Simulation summary

| crystal | system | functional | largest bromine–silicon–hydrogen bond angle [degrees] |
|---|---|---|---|
| gaseous SiHBr3⁺ | doublet, cation of: tribromosilane | ωB97X-D3(BJ) | 118 |